1. Ru4Co2PdNi in Amm2, #38: LDA (remark: doubtful: it includes the strain energy of another functional's geometry) E_f 0.20 eV atom⁻¹
2. Ca3NiMnO6 in R-3c, #167: r2SCAN (remark: not the ground state; doubtful: two programs disagree under PBEsol) lowest photon energy hν with α ≥ 10 μm⁻¹ 3.310 eV, reflectance at 589 nm 17.49 %, real part of the complex refractive index at 589 nm 2.438
3. RbCrS2O8 in P-3, #147, on the lattice of KCrS2O8: OFR2 (remark: doubtful) hole eff. mass (directional harmonic avg.) 8.298 m_0
4. Pt5Ga3 in Pbam, #55, -3% uniaxial strain along [001]: LDA (VWN) calculated energy gap 0.00 eV
5. TiIrSi in Pnma, #62, +1% uniaxial strain along [001], other dimensions held: r2SCAN N(E) within ~0.4 eV of E_F 0.619 states/eV per atom, ΔE vs. the undeformed cell 1.690 meV/atom, tension-positive uniaxial stress 4.008 GPa
6. Hf3Co2NiSi3 in P3m1: r2SCAN a-axis lattice constant 3.931 angstrom, unit cell dimension c 10.79 angstrom, mass per unit volume 9.155 g/cm^3, average nearest-neighbor distance 2.432 angstrom
7. PbCd2SnS4 in Pmmm: HSE06 (remark: doubtful: it includes the strain energy of another functional's geometry) E_f -0.47 eV atom⁻¹
8. Sc3ZnS in Cmcm: r2SCAN N(E) within ~0.2 eV of E_F 0.500 states/eV per atom
9. C4H8N10O8 in P-1, #2, at 3 GPa: rVV10 hole eff. mass (directional harmonic avg.) 3.135 m_0
10. Nb3MoRu2 in P4/mmm, #123: r2SCAN+rVV10 E_f -0.26 eV atom⁻¹
11. InNbF8 in Amm2: GW (G0W0 from PBEsol) lowest photon energy hν with α ≥ 10 μm⁻¹ 9.126 eV, reflectance at 589 nm 4.315 %, real part of the complex refractive index at 589 nm 1.524, k (589 nm) 0.000, real part of the complex refractive index at 193 nm 1.633, k (193 nm) 0.000
12. Au6Al in R-3, #148: mBEEF (remark: doubtful: it includes the strain energy of another functional's geometry) E_f -0.14 eV atom⁻¹
13. Pd7Cd in Fm-3m, #225, +1.2% biaxial strain in the (110) plane: PBEsol atomic volume 15.2 A^3/atom
14. scandium(III) sulfide in Fddd, #70, -1.2% biaxial strain in the (001) plane: PBEsol atomic volume 20.2 A^3/atom
15. Hg3ZnS4 in P-43m, P-42m order: HSE06 calculated energy gap 1.04 eV
16. C6H12AgN2O8 in P-1: rVV10 calculated energy gap 0.00 eV